Simulation summary

## Tb2RhAl3 (space group P6_3/mmc)
DFT-r2SCAN results
formation energy: -0.8 eV/atom